Calculated properties

crystal	symmetry	case	method	remark	result
TlBi3F10	Fm-3m	-	r2SCAN	without LO-TO splitting	maximum zone-center phonon frequency (no LO-TO splitting) 456 1/cm
Ba₂Bi₂S₅	C2/m	at 300 K	r²SCAN+rVV10	-	median mean free path of heat carriers 11 nm; thermal-conductivity-weighted median phonon group velocity 1.8 km s⁻¹; median lifetime of the phonons responsible for heat conduction 5.9 ps
SrB₂O₄	Pbcn	negative charge carriers (e⁻)	HSE06 with spin–orbit coupling	-	Seebeck coefficient at 900 K and a carrier concentration of 1e+18 cm⁻³ -555 μV K⁻¹; Seebeck coefficient at 900 K and a carrier concentration of 1e+19 cm⁻³ -358 μV K⁻¹; Seebeck coefficient at 900 K and a carrier concentration of 1e+20 cm⁻³ -171 μV K⁻¹
NaAu(SO₄)₂	P2₁/c	negative charge carriers (e⁻)	r²SCAN with spin–orbit coupling	The electrons are so heavy that they may hop rather than move in bands, which the calculation assumes	Seebeck coefficient at 300 K and a carrier concentration of 1e+18 cm⁻³ -820 μV K⁻¹; Seebeck coefficient at 300 K and a carrier concentration of 1e+19 cm⁻³ -621 μV K⁻¹; Seebeck coefficient at 300 K and a carrier concentration of 1e+20 cm⁻³ -423 μV K⁻¹; Seebeck coefficient at 300 K and a carrier concentration of 1e+21 cm⁻³ -220 μV K⁻¹